compound, system, theory, remark, transition level above valence band of ZnO (+2/+1) [eV], transition level above valence band of ZnO (+1/0) [eV]
oxygen vacancy (V_O) close to the interface of ZnO(11-20) with amorphous Al2O3, "2.4 Å from the interface 2 plane, in ZnO, coordinated to 4 Zn", TASK, one site in one model; a metastable level in HSE06; not converged with the cell's size; the same calculation in HSE06 missed its lab check, 1.14, 0.65